Computed values

* the reaction Ta(NH2)(HF)F* → Ta(NH2)F* + HF* on N-terminated ε-TaN(10-11): rev-vdW-DF2 (remark: freeing the products takes more than this barrier; a reactant or product has no intact minimum) TS Ta···F distance (bond cleavage) 2.96 Å, ν_imag of the transition state (magnitude, slab frozen) 45 1/cm, net charge on the adsorbate at the saddle point (Bader partitioning) 0.48 e, E_ZPE(TS) − E_ZPE(IS) 0.03 eV
* β-Si3N4 [P63/m], Ag on Si's site, in its lowest form at each charge: HSE06 (remark: not checked against measurements) trap level E_t − E_v (-1/-2) 1.90 eV, dε(-1/-2)/dP, referenced to the VBM 12 meV/GPa, pressure coefficient of the (-1/-2) transition level relative to the conduction band, as depth below the CBM 2 meV/GPa
* lanthanum-doped wurtzite AlN (8.33% of cation sites), (0001) film under +3% biaxial strain, one quasirandom Al44La4N48 supercell, lowest of the unconstrained polarization-reversal paths found, 48 f.u. reversed: r2SCAN+rVV10 volume per cation site at the transition state 23.52 Å3, saddle-point c/a ratio 1.546, theoretical band gap (at the transition state) 3.22 eV
* α-phase Al2O3(0001) surface after hydroxylation, with an areal density of bridging OH of 15.3 nm⁻², reaction O-H* + CoCp2 → O-Co(C5H5)* + CpH (first ligand exchange), 1.37 nm² surface cell: HSE06-D3(BJ)//r2SCAN+rVV10 (remark: not checked against measurements) ΔE_ads before reaction (negative if bound) -0.84 eV, ΔE_rxn from the separated reactants to the adsorbed products, prior to desorption 1.03 eV
* gaseous Rh(CO)(PF3), name: carbonyl(trifluorophosphine)rhodium: ωB97X-D3(BJ) zero point energy (ZPE) 0.492 eV, ω_min (harmonic) 29 1/cm, highest vibrational frequency in the harmonic approximation 2123 1/cm
* InGaZnO4 (amorphous, low density, 4.75 g/cm³), Ga atom (bonded to 4 O; 2.44 Å from the defect) at an O vacancy holding two H (charge +2; as one H on metal and a hydroxyl; the missing O was bonded to 2 In and 1 Ga; nearest metals Ga at 1.7 Å, In at 2.0 Å, In at 2.4 Å, Ga at 3.3 Å and Zn at 3.8 Å): LAK on r2SCAN geometries (remark: such values missed their lab check; a learned potential made the glass) quadrupole interaction constant C_Q of the ⁷¹Ga nucleus 21.5 MHz
* gas-phase dissociative ionization e⁻ + Ta(NEt)H3 → TaH3 + NEt⁺ (rearranged) + 2 e⁻: r2SCAN-D4//ωB97X-D3(BJ) (remark: not checked against measurements) E_th (thermochemical, 0 K) 13.28 eV
* amorphous In-Ga-Zn oxide (In:Ga:Zn = 2:1:1), O atom (neighbours Zn at 1.90 Å (which has 4 O), Zn at 2.01 Å (4 O), In at 2.17 Å (5 O), In at 2.25 Å (5 O); 2.56 Å from the defect) at an O vacancy holding two H (charge 0; as two H on metals; the missing O was bonded to 1 In, 1 Ga and 2 Zn; nearest metals In at 1.9 Å, Ga at 2.0 Å, Zn at 2.1 Å, Zn at 2.2 Å and Zn at 3.6 Å): LAK ΔSCF on r2SCAN geometries (remark: not checked against measurements; a learned potential made the glass) O 1s chemical shift in binding energy, referenced to the average of all O sites in the defect-free film 0.10 eV
* pristine RuAl(110), C atom (in C2H5; bonded to 3 H and C, and to Ru of the surface; one of 2 alike) of reacted GaEt3 (split into C2H5Ga (on Al and Ru) and 2 × C2H5 (on Ru)), 1.00 nm⁻² coverage: r2SCAN ΔSCF on r2SCAN+rVV10 geometries (remark: its lab check passed, but had no case like this; other products may be lower) binding energy E_b of the carbon 1s level with respect to the Fermi energy after calibration to one experimental line 285.27 eV
* Ga-Zn-O in the amorphous phase (Ga:Zn at. ratio 1:2), O atom (neighbours Ga at 1.88 Å (which has 4 O), Ga at 1.93 Å (5 O), Zn at 1.97 Å (3 O); 3.16 Å from the defect) at an O vacancy (charge +1; the missing O was bonded to 4 Zn; nearest metals Zn at 1.7 Å, Zn at 1.7 Å, Zn at 2.2 Å, Zn at 3.2 Å and Zn at 3.3 Å): r²SCAN (remark: not checked against measurements; a learned potential made the glass; the structure isn't a minimum in HSE06; this form is never the stable one in HSE06) ¹⁷O Fermi contact term -41.7 MHz, ¹⁷O HFC tensor principal value of least magnitude -34.2 MHz, ¹⁷O hyperfine tensor eigenvalue of second-largest magnitude -34.4 MHz, ¹⁷O hyperfine coupling A_zz (largest-magnitude principal value) -56.7 MHz
* Zr5Al3 [No. 140]: rev-vdW-DF2 energy of a P63/mcm polymorph relative to this structure 0.021 eV atom⁻¹
* Mo(321): cyclo[CH(O)CHCHCHCHCH]* → cyclo[CCHCH(O)CHCHCH]* + H*: rev-vdW-DF2 (remark: not checked against measurements) Δ_rE for separately adsorbed species -0.06 eV
* isolated Rb⁰–Au⁰ atom pair, lowest state found, E(AB) − E(A) − E(B): scalar-relativistic ωB97M-V (remark: not checked against measurements) pair interaction energy at an interatomic distance of 0.35 Å 9940.4 eV, pair interaction energy at an interatomic distance of 0.4 Å 6857.3 eV, pair interaction energy at an interatomic distance of 0.45 Å 4827.7 eV, pair interaction energy at an interatomic distance of 0.5 Å 3428.7 eV, pair interaction energy at an interatomic distance of 0.6 Å 1839.0 eV, pair interaction energy at an interatomic distance of 0.7 Å 1069.5 eV
* β-Ga2O3 (-311) twin boundary: PBEsol (remark: from thin grains and few k-points, so it can be tenths of an eV off; the two grains' band edges are offset, which narrows the gap) position of the highest occupied level relative to the bulk valence band edge 0.22 eV, lowest unoccupied level relative to the bulk conduction band minimum -0.05 eV
* Be-doped polar orthorhombic Hf0.5Zr0.5O2 (Pca2₁) with Be on 3.12% of cation sites and charge-compensating vacancies on 1.56% of O sites, ε_biax = 0%, (111) film, one Zr16Hf15BeO63 SQS, monodomain, axes: 1 long, 3 along P (P = 0 in fluorite): r2SCAN+rVV10 (remark: not checked against measurements) d33,f along the film normal -1.67 pm/V
* gas-phase reaction GaH3(OMe2) → GaH3 + Me2O: CCSD(T)//PBE0-D3(BJ) DH_298 (bond dissociation enthalpy) 67.8 kJ mol⁻¹
* dried a-SiO2 slab with a free OH coverage of 1.4 nm⁻² and strained Si exposed at the surface, surface Si atom (bonded to 4 O, and to O of the adsorbate; 1.4 Å below the adsorbate-free surface's top heavy atom) beside intact adsorbed RuO4, 0.69 nm⁻² coverage: r2SCAN on r2SCAN+rVV10 geometries (remark: one small patch, and a learned potential made the glass; the surface is metastable, as it has a lower form) Bader atomic charge q(Si) in the electronic ground state 3.22 e, Bader charge of Si with the core hole (hole charge included) 3.35 e
* bare copper(111), reaction [C8H17S]* + Ru(EtCp)2 → EtCp* + [C8H17S]Ru(EtCp) (Ru(EtCp)2 = bis(ethylcyclopentadienyl)ruthenium) at a full inhibitor layer of 1-octanethiol (bound by OctSH → C8H17S* + ½ H2; 6.1 per nm²), less one molecule per cell,, 1.48 nm² supercell: rev-vdW-DF2//r2SCAN+rVV10 (remark: not checked against measurements; a higher saddle may lie on the way; an inhibitor lifts off the surface, over an unknown barrier; from a constrained structure, not a true saddle; includes a rearrangement of the surface; the top may be a constrained point on the way into the layer) transition-state energy referenced to the reactants at infinite separation 2.31 eV
* gaseous VS2⁺, triplet, rearranged, cation of: vanadium disulfide: ωB97X-D3(BJ) shortest V–S interatomic distance 2.265 Å, angle between two V–S bonds 52 °
* gas-phase reaction [BMe2(NEt2)]2 → 2 BMe2(NEt2): ωB97M(2)//PBE0-D3(BJ) (remark: not checked against measurements) enthalpy of dissociation at 298 K 22.1 kJ mol⁻¹
* short-circuited TiC(111)/Hf0.5Zr0.5O2(001)/TiC(111) capacitor with a polar Pca2_1 film and Ti-terminated electrodes, ordered alloy, 8 cation layers thick, TiC (NaCl structure) strained to the film's in-plane lattice, single-domain state, abrupt interfaces, polarization zero at cubic fluorite: PBEsol with a finer k-mesh on r2SCAN+rVV10 geometries (remark: the same calculation in HSE06 missed its lab check; the film became distorted at an interface) electron barrier Φ_e at the interface with negative bound polarization charge 0.60 eV, φ_Bn at the interface where P points from the film into the electrode 0.42 eV, hole Schottky barrier height with polarization pointing away from the interface 3.41 eV, p-type SBH (polarization into the interface) 3.59 eV
* Sc-doped rocksalt GaN with 16.7% of the cation sites substituted, stress-free, Ga40Sc8N48 SQS supercell, one configuration: HSE06 on r2SCAN+rVV10 geometries (remark: not checked against measurements) valence band top measured from that of the wurtzite phase, using anion alignment 0.45 eV, CBM offset from the wurtzite phase with alignment at the anions -0.43 eV
* clean (0001) surface of ruthenium, N atom (bonded to 2 C and Zr) of intact adsorbed Zr(NMe2)4, 0.99 nm⁻² coverage: r2SCAN on r2SCAN+rVV10 geometries Bader atomic charge q(N) in the electronic ground state -1.30 e
* gas-phase reaction MoCl5(NH2Me) → MoCl5 + MeNH2: a collision-limit estimate on CCSD(T)//PBE0-D3(BJ) (remark: not checked against measurements) upper limit of log10 k∞ (k∞ in s⁻¹) at 200 °C 4.8, upper limit of log10 k∞ (k∞ in s⁻¹) at 300 °C 7.2, upper limit of log10 k∞ (k∞ in s⁻¹) at 400 °C 8.8
* first transition state in the aqueous cleavage of the Si-O bond of SiH(OSiH3)2-OSiH3 (a cluster model of hydrogen silsesquioxane) by H3PO4, 3 further explicit waters, etchant at 1 mol/L, associative path; at this point: Si-O forms: B3LYP-D4/C-PCM Si–O_LG distance (LG: leaving group) 1.664 Å, imaginary frequency magnitude 79 1/cm, Si···O distance for the bond being formed 2.228 Å, ∠(incoming group···central atom–leaving group) 84 °
* MgO [Fm-3m], C on Mg's site: HSE06 maximum stable charge state 2 e, lowest stable defect charge state -2 e
* FeSi-type RuSi [P213], Se on Si's site: r²SCAN Bader charge of the Se atom in charge state +2 -0.23 e
* C_Nb in NbSi2(10-12) (Si-terminated, site depth 4.1 Å), C displaced from the lattice site after relaxation: rev-vdW-DF2 signed vertical distance of C above the clean slab's top atoms -2.93 Å, C displacement from the ideal lattice site 1.55 Å, shortest C–Si distance 1.84 Å, shortest C–Nb distance 2.12 Å, net charge on carbon (Bader partitioning) -1.92 e, maximum atomic displacement d_max in the host 0.34 Å
* Ir2 cluster on W(110), most stable cluster geometry obtained, surface reaction not included: PBEsol (remark: the same calculation in r2SCAN+rVV10 missed its lab check) E_b = [n E_adatom/slab − E_cluster/slab − (n − 1) E_slab]/n 0.03 eV, binding energy of one atom to the rest of the adsorbed cluster, relative to an isolated adatom (positive if bound) 0.07 eV, energy per atom relative to the bulk metal -0.08 eV, per-atom atomization energy of the supported cluster, to free atoms and the bare surface 8.46 eV
* 4H-SiC [P63mc], In on Si's site, 4H polytype, hexagonal (h) Si site, charge -1, no free-carrier scattering, 1e20 defects/cm³, averaged over directions: r2SCAN + T-matrix and Boltzmann transport (remark: this method missed its lab check on dopants that give free carriers; the defect's scattering is probably a little low) lattice thermal conductivity κ_L at 200 K 253 W/(m K), lattice thermal conductivity κ_L at 400 K 127 W/(m K), lattice thermal conductivity κ_L at 600 K 88.1 W/(m K)
* the gas-phase ion-pair formation e⁻ + CuH(vtms) → Cu(vtms)⁺ (rearranged) + H⁻ + e⁻, vtms: vinyltrimethylsilane: r2SCAN-D4//ωB97X-D3(BJ) (remark: not checked against measurements) E_th (thermochemical, 0 K) 8.47 eV
* O3≡Si• dangling bond near the SiO2/Si(110) interface, 4.3 Å into the amorphous SiO2 from interface 2, total charge 0, reaction: Si• + H2 → Si-H + H: HSE06 (remark: one path at one site in one model; the products have a lower arrangement; this method missed its lab check) energy change from the isolated neutral dangling bond and gaseous H2 to the final state 0.53 eV